First-principles data

BEEF-vdW gives the (100) surface of ZrTa2WC4 (I-4m2) (11.2 Å film) (remark: doubtful: it includes the strain energy of another functional's geometry) a surface energy of 1.46 J/m².

SevenNet-0 (machine-learned potential) gives PtVB (001) (Cmcm) (10.2 Å thick) a surface energy of 2.46 J/m².